First-principles data

scalar-relativistic r2SCAN predicts that an isolated Co⁰–In⁰ atom pair (lowest-energy spin-unrestricted solution found) has a 2M_S at R = 1.6 Å of 2, a 2M_S at R = 2 Å of 2 and a 2M_S at R = 2.2 Å of 2.
BEEF-vdW on rev-vdW-DF2 geometries predicts that an ordered monolayer of the silanetriol C11H26O4Si (O-H* + R-Si(OH)3 → O-Si(OH)2R* + H2O, R = 11-hydroxyundecyl) on α-quartz SiO₂(0001) with a surface concentration of geminal silanols of 9.7 × 10¹⁴ cm⁻² (4.87 molecules per square nanometre, with 1 in the computational cell) (remark: not checked against measurements; the silanes aren't cross-linked; includes a rearrangement of the surface) has a ΔE_rxn per molecule (vs uncoated surface + gas, negative if favourable) of -0.66 eV.
r2SCAN meta-GGA predicts that wurtzite-structure ZnO containing 16.7 at.% sodium and 16.7 at.% aluminum relative to total cations (zero external stress, random alloy modelled by one Zn₃₂Na₈Al₈O₄₈ SQS, no domain walls) (remark: the same calculation in r2SCAN+rVV10 missed its lab check) has a piezo coefficient d33 of 13.3 pm/V, a piezo coefficient d31 of -6.1 pm/V, a piezo coefficient d15 of -11.2 pm/V and an effective piezoelectric coefficient d33,f of a clamped film along c of 6.80 pm/V.
r2SCAN+rVV10 gives wurtzite Al0.75Sc0.25N with Si on 6.25% of the cation sites and compensating vacancies on 2.08% of the cation sites (stress-free, one quasi-random Al32Sc12Si3N48 cell) a N effective coordination number of 3.6 and a mean bond distance of N to its bonded neighbours of 1.912 Å.